Calculations on Lu₂Sn₂O₇ (Fd3̄m) (put: donor, on: anion, density: saturated, kelvin: 300, level: hse06-edges, depth: 0.03) with py-sc-fermi, on r2SCAN's energies with HSE06's band edges (remark: with a chosen level of 0.03 eV) yield a log10 of the electron carrier density n (cm⁻³) at 300 K of 13.8, a base-10 logarithm of the donor concentration in solid solution (atoms/cm³) of 17.3 and a distance of the Fermi level below the conduction band edge (Ec − EF) at 300 K of 0.29 eV. With r2SCAN+rVV10, we obtain for Sc₅Se₅S₃ (P2₁) a shear modulus μ of 26 GPa and a modulus of elasticity of 67 GPa.